Formula  System  Functional  Remark  Difference of the Ta 4f binding energy from that of gaseous TaF5 (the solid's counted from the Fermi level, and the gas's from the vacuum level) [eV]  Core-level Ta 4f binding-energy shift (relative to the mean line inside the electrode without the defect) [eV]
amorphous HfO2 layer between (001)-oriented TaN electrodes with an additional 4.8 oxygen atoms per square nanometre  Ta atom (bonded to 1 O at 2.07 Å, 5 N at 2.16 to 2.33 Å and 1 Ta at 2.84 Å; bonded to the added O; 1.7 Å into the electrode from the electrode's outer plane) at interstitial O (3.2 Å into the electrode from the electrode's outer plane) in a stack  r2SCAN ΔSCF  atoms' shifts narrowly missed their lab check; one small model of the interface; the stack has a lower, rebuilt form; includes a wider rearrangement of the stack  -12.12  -0.26